At the r2SCAN level, Fe₂NiGa [F4̄3m] shows a near-Fermi-level density of states (DOS, window half-width ≈ 0.4 eV) of 0.560 states/eV per atom, a spin polarization ratio near the Fermi energy of -34.37 % and a largest atomic spin magnetic moment of 2.871 μB. According to HSE12, neutral V_Se (site 2 of 3) in a sheet of Hf₂SSe₃ (cell size N_atoms = 36) has an ionization potential of 4.83 eV. At the PET-OMAD-S (machine-learned potential) level, BaCa2Mg [P4/mmm] shows a Voigt–Reuss–Hill shear modulus of 9.86 GPa, an E_VRH of 24.45 GPa, an elastic stiffness c11 of 27.85 GPa, an elastic stiffness c12 of 5.42 GPa, an elastic stiffness c13 of 12.95 GPa and an elastic stiffness c33 of 22.92 GPa. At the HSE06 level, Te_Bi in RbGaBiH [P3m1] (25% Te-doped) shows a calculated gap between the highest occupied and lowest unoccupied levels of 0.000 eV. At the r2SCAN level, a neutral Ti-on-Rh antisite in BaTiRhP2 [I-4m2] (25-atom cell) (remark: doubtful: the average over energy may be far from the value at the Fermi level itself, and can even change the other way) shows a near-Fermi-level density of states (DOS, window half-width ≈ 0.4 eV) of 0.428 states/eV per atom. According to SCAN+rVV10, the In₃SbTe₂ (1 0 0) surface [Immm] (4.3 Å thick) (remark: doubtful) has a near-Fermi-level density of states (DOS, window half-width ≈ 0.2 eV) of 0.516 states/eV per atom. At the r2SCAN level, Zr₆AgGa [Pm3̄] shows an atomic volume of 21.0 Å³/atom. At the PET-OMat-S (machine-learned potential) level, Fe substituting for Al in γ-TiAl [P4/mmm] (1 in 16) shows an energy of substitution of 0.65 eV. According to PBEsol, a neutral Au-on-U antisite in UAu2Al2 [Cmme] (30-atom cell) (remark: not the ground state) has a near-Fermi-level density of states (DOS, window half-width ≈ 0.4 eV) of 1.440 states/eV per atom, a spin polarization ratio near the Fermi energy of 64.01 %, a total magnetization of the cell of 12.79 μB and a largest atomic spin magnetic moment of 2.265 μB. At the MS-B86bl level, neutral Fᵢ in Mg₂Zn₂S₃Te [P3m1] (32-atom supercell, referenced to the pure elements) (remark: doubtful: it includes the strain energy of another functional's geometry) shows an energy of formation of -3.41 eV. At the LDA level, neutral Ag_Al in Ag₂GaAlSe₄ [I4̄] (32-atom supercell, referenced to the pure elements) (remark: doubtful: it includes the strain energy of another functional's geometry) shows an energy of formation of 3.35 eV. At the r2SCAN+SOC level, CaIr₂B₂ [Fddd] shows a formation energy from the elements of -0.76 eV/atom. According to r2SCAN, a neutral In vacancy (site 1 of 4) in In9Sn2Bi [P4/mmm] (24-atom cell, from the pure elements) has an energy of formation of 0.26 eV. According to SG4, HgZn2S2Te [Imm2] (remark: doubtful: it includes the strain energy of another functional's geometry) has a formation energy from the elements of -0.41 eV/atom. At the PBEsol level, a (001) film of Ba3Pd3Cu (about 15 Å thick (on the ordered crystal's own axes), with Rh for the outermost Pd) shows a calculated energy band gap of 0.00 eV. At the PBEsol level, YB2C [Pbam] shows an atomic volume of 10.5 Å³/atom.